Calculations on In-site Ti (site 4 of 4) in ordered In0.8Al0.2P (#8) (1 of 12 replaced) with PBE yield a lattice constant a of 7.155 Å, a lattice constant b of 4.132 Å, a lattice constant c of 17.07 Å, a mean distance from the doped site to its 4 nearest neighbours of 2.432 Å and a change in volume per atom of -1.008 %.